Simulation summary

At the r2SCAN+rVV10//rev-vdW-DF2 level, an adsorbed layer of ethylbenzene (PhEt) molecules on the (0001) face of Ru (1.59 nm² cell, PhEt: ethylbenzene) (remark: not checked against measurements; a forced packing, past saturation) shows a mean adsorption energy per adsorbate (negative if bound) (3.1 per nm²) of -1.22 eV.

According to r2SCAN+rVV10//rev-vdW-DF2, an adlayer of PhMe on Mo(110) (1.12 nm² cell) (remark: not checked against measurements; a forced packing, past saturation) has a mean adsorption energy per adsorbate (negative if bound) (3.6 per nm²) of -1.49 eV.